DFT results

| formula | space group | system | functional | remark | result |
|---|---|---|---|---|---|
| HfAl2F8 | C2/m | +2% biaxial strain in the (010) plane | DFT (r2SCAN) | - | direction-averaged hole mass m_h (harmonic mean) 2.178 m0; strain energy E_s 4.572 meV/atom; average in-plane stress (tensile positive) 3.228 GPa |
| rhombohedral As₂SSe₂ | R3̄m, #166 | +2.4% strain applied along the [112̄0] axis | LAK | doubtful | direction-averaged hole mass m_h (harmonic mean) 0.386 m0 |